Calculated properties

[r2SCAN meta-GGA] VRh(110) slab in Cmmm: surface energy = 2.43 J/m2
[r2SCAN+rVV10] SiTeS in P21/c: static dielectric constant = 7.0
[r2SCAN+rVV10] Cs3ReO4 in I-42m, (101) surface: surface energy = 0.36 J/m2
[a learned potential, harmonic, on a structure that the potential relaxed and DFT didn't] K4GeSe4 in Pnma: lowest optical phonon at Γ (negative if imaginary) by a learned potential = 31 cm⁻¹, highest phonon at Γ without the LO shift by a learned potential = 305 cm⁻¹, lowest phonon among the waves that double the cell (negative if imaginary) by a learned potential = 20 cm⁻¹, most imaginary phonon (negative, or 0 if there is none) by a learned potential = 0 cm⁻¹, top of the phonon spectrum by a learned potential = 307 cm⁻¹, mean phonon frequency by a learned potential = 125 cm⁻¹
[r2SCAN's bands fitted to HSE06's (with spin-orbit coupling)] galenobismutite (PbBi2S4): band gap of the bands used, in HSE06 with spin-orbit coupling = 1.03 eV
[r2SCAN meta-GGA] IrWO6 in P21/c: volume = 12.8 Å³/atom
[r2SCAN meta-GGA] La6TbTe8 in Fm-3m (remark: 4f levels left out): computed band gap = 0.00 eV
[r2SCAN meta-GGA] La4Ga2Sn5 in P2/m: shear modulus = 41 GPa, Young's modulus = 100 GPa